First-principles data

compound; system; functional; lowest Wiberg bond order from V to hydroxide; highest Wiberg bond order from V to hydroxide; lowest Wiberg bond order from V to water; highest Wiberg bond order from V to water
[V(OH)2(H2O)4]⁺(aq); octahedral, S = 1; ωB97M-V/SMD//B3LYP-D4 with no outer waters; 0.77; 0.78; 0.23; 0.28